First-principles data

Al7PAs5Sb (R3m, #160) | DFT-LDA | formation energy from the elements -0.45 eV atom⁻¹
ZrGeSi2O8 (P3m1) | GGA-PBE | formation energy from the elements -2.57 eV atom⁻¹
ordered BiPSe0.5TeS1.5, 2D sheet | GGA-PBE | calculated band gap 0.82 eV
TiSiTe2 (Pmm2, #25), at 1.5 GPa | rev-vdW-DF2 | a 3.705 Å | b 3.740 Å | lattice parameter c 6.927 Å | calculated density 5.729 g/cc | mean distance to the closest neighbouring atom 2.700 Å | smallest first-neighbour distance of tellurium 2.692 Å